DFT results

HSE06 gives the nitrogen-on-oxygen substitutional defect in InGaZnO4 (amorphous, 270 K/ps cooling) (O site originally coordinated by three Zn at 1.89, 1.95 and 2.10 Å and one In at 2.17 Å) (remark: a learned potential made the glass; not checked against measurements, and a related check on crystals missed; one site in one model) a reaction energy for filling the oxygen vacancy with ½N2 (charge state 0 → -1, Fermi level at the CBM, negative if favorable) of 0.11 eV and a reaction energy for filling the oxygen vacancy with ½N2 (charge state +2 → -1, Fermi level at the CBM, negative if favorable) of -0.51 eV.